Computed values

When SrCa3Zn2N4 (space group Amm2, no. 38) (+1.5% equibiaxial strain in (001), other strain components zero) is calculated with SevenNet-0 (machine-learned potential), the strain energy is 3.236 meV atom⁻¹ and the mean biaxial stress (tension positive) is 1.945 GPa.